First-principles data

Q: What does PBEsol ΔSCF on r²SCAN+rVV10 geometries give for an As atom (bonded to 3 H, and to Hf of the surface) of intact adsorbed AsH3 on HfO2(-111) (monoclinic, clean surface) (θ = 0.76 nm⁻²) (remark: its lab check passed, but had no case like this; its calibration, in a metal, may not carry over)?
A: The As 3d5/2 core-level binding energy (CLBE, from the surface's pre-adsorption vacuum level, aligned to one measured peak) is 48.44 eV.

Q: What does r²SCAN ΔSCF on r²SCAN+rVV10 geometries give for a surface As atom (bonded to H and 3 In; 0.4 Å below the adsorbate-free surface's top heavy atom) beside the adsorbed product of the step H2 → H* + H* (H2 dissociates at a bond to H) on clean InAs(110) (θ = 0.64 nm⁻²) (remark: its lab check passed, but had no case like this; its calibration, in a metal, may not carry over; the product may have lower forms)?
A: The As 3d5/2 core-level binding energy (CLBE, from the surface's pre-adsorption vacuum level, aligned to one measured peak) is 46.01 eV.

Q: What does PBEsol ΔSCF on r²SCAN+rVV10 geometries give for an As atom (bonded to 4 Ta of the surface) of reacted AsH3 (split into As (on Ta) and 3 × H (on Ta)) on bare Ta(110) surface (θ = 0.81 nm⁻²) (remark: its lab check passed, but had no case like this; its calibration, in a metal, may not carry over; other products may be lower)?
A: The As 3d5/2 core-level binding energy relative to EF (calibrated against one experimental peak) is 39.89 eV.

Task: estimate the r²SCAN ΔSCF on r²SCAN+rVV10 geometries result for an As atom (bonded to 3 H, and to Si of the surface) of intact adsorbed AsH3 on clean, dimerized Si0.5Ge0.5(100) with p(2x2) dimer buckling (θ = 0.82 nm⁻²) (remark: its lab check passed, but had no case like this; one random arrangement of the alloy; its calibration, in a metal, may not carry over; at best metastable, as a reacted form is lower).
Answer: As 3d5/2 core-level binding energy (CLBE, from the surface's pre-adsorption vacuum level, aligned to one measured peak) 48.49 eV